Calculated properties

We ran PBEsol ΔSCF on r2SCAN+rVV10 geometries on an N atom (bonded to 2 C and Hf; accepting an H bond from O; one of 3 alike) of intact adsorbed Hf(NMe2)4 on (3OH + H2O)/AlN(0001) with one adsorbate on each top-layer Al (adsorption density 1.00 nm⁻²) (remark: its lab check passed, but had no case like this; the slab has an unscreened polarization field; the surface is metastable, as it has a lower form; the slab's own field lowers the top's lines by roughly 0.55 eV against the substrate's; at best metastable, as a reacted form is lower) and found that its N 1s BE (vs. E_vac of the adsorbate-free surface, one-point calibration to experiment) is 402.75 eV and its N 1s binding energy shift relative to the substrate peak is 0.85 eV.